Simulation summary

[r2SCAN+rVV10] Zn2Sn2As3P (space group #5), gap: HSE06, wavelength: 589, thickness: 500: theoretical Kane energy of the transition across the least direct gap = 9.42 eV
[r2SCAN meta-GGA] Y2PPo (space group I41/amd): density = 6.34 g/cm³, energy above competing phases = 139 meV/atom, states at Fermi level = 0.39 per eV per atom
[phonons alone in r2SCAN, at 300 K] LiSc3S4 (space group #65): mean free path of electrons at 300 K in r2SCAN, with any correction for spin-orbit coupling = 5.4 nm, phonon-limited resistivity at 300 K in r2SCAN, with any correction for spin-orbit coupling = 30.53 μΩ cm
[a photodiode's simulation (drift-diffusion, with HSE06's gap and carriers and r2SCAN+rVV10's spectrum)] HgZn2Se3 (space group #44): saturation current density = 1280.9 A/cm², quantum efficiency at 850 nm = 87 %